DFT results

isolated neutral He–Ar atom pair, lowest electronic state found, positive if the Ar end is positive by scalar-relativistic r2SCAN → dipole moment with the atoms 1.2 Å apart -0.97 D, dipole moment with the atoms 1.3 Å apart -0.76 D, dipole moment with the atoms 1.4 Å apart -0.61 D, dipole moment with the atoms 1.5 Å apart -0.49 D, dipole moment with the atoms 1.6 Å apart -0.40 D, dipole moment with the atoms 1.8 Å apart -0.26 D
gaseous WF5(SMe) by PBE0-D3(BJ) → dipole moment of the molecule, μ 3.49 D, HOMO level -8.35 eV, calculated ΔE_HOMO-LUMO 4.24 eV, zero-point vibrational energy 134.6 kJ/mol, S° at T = 298 K 433 J/(mol K), harmonic frequency of the mode with the highest IR intensity 688 cm-1
gaseous Si(O)(OSiH3)3 by ωB97X-D3(BJ) → electric dipole magnitude 1.33 D
gaseous GaH by PBE0-D3(BJ) → dipole moment of the molecule, μ 0.47 D, HOMO level -5.97 eV, calculated ΔE_HOMO-LUMO 4.27 eV, zero-point vibrational energy 9.4 kJ/mol, S° at T = 298 K 200 J/(mol K), harmonic frequency of the mode with the highest IR intensity 1572 cm-1
gaseous Pt(HCOO)(CH3)3 by ωB97X-D3(BJ) → electric dipole magnitude 1.46 D
gaseous Rh(Me-amd)(cod), name: (1,5-cyclooctadiene)(N,N'-dimethylacetamidinato)rhodium by ωB97M-V without VV10//ωB97X-D3(BJ) → permanent dipole moment (PDM) 1.85 D
gaseous GaC9H23N2, the monomer of Ga2(tBu)4(CH5N2)2 (CH5N2 has SMILES CN[NH-]), from the crystal with space group P21/c, 4 formula units per primitive cell by rev-vdW-DF2 → magnitude of the molecular dipole 1.33 D
gaseous V(SiH3)Cl3 by PBE0-D3(BJ) → dipole moment of the molecule, μ 0.78 D, HOMO level -7.75 eV, calculated ΔE_HOMO-LUMO 3.77 eV, zero-point vibrational energy 74.7 kJ/mol, S° at T = 298 K 409 J/(mol K), harmonic frequency of the mode with the highest IR intensity 825 cm-1
an isolated pair of neutral Sc and In atoms, lowest electronic state found, positive if the In end is positive by scalar-relativistic r2SCAN (remark: the basis may hold a barely bound electron too tightly) → dipole moment with the atoms 0.25 Å apart 1.38 D
an isolated pair of neutral In and Lu atoms, lowest electronic state found, positive if the Lu end is positive by scalar-relativistic r2SCAN → dipole moment with the atoms 1.5 Å apart 4.14 D, dipole moment with the atoms 1.6 Å apart 3.82 D, dipole moment with the atoms 1.8 Å apart 3.42 D, dipole moment with the atoms 2 Å apart 1.01 D, dipole moment with the atoms 2.2 Å apart 1.31 D, dipole moment with the atoms 2.4 Å apart 1.64 D
gaseous Zr(C5H5)2(Me)Cl, from the crystal with space group P21/c, 4 formula units per primitive cell, an ordered model of a disordered crystal by rev-vdW-DF2 → magnitude of the molecular dipole 3.34 D, mean Zr-Cl bond length 2.423 angstrom, mean Zr-C bond length 2.510 angstrom
isolated neutral Zn–In atom pair, lowest electronic state found, positive if the In end is positive by scalar-relativistic r2SCAN → dipole moment with the atoms 0.3 Å apart -1.37 D, dipole moment with the atoms 0.35 Å apart 0.53 D, dipole moment with the atoms 0.4 Å apart -0.48 D, dipole moment with the atoms 0.45 Å apart -0.11 D, dipole moment with the atoms 0.5 Å apart -1.24 D, dipole moment with the atoms 0.6 Å apart -1.79 D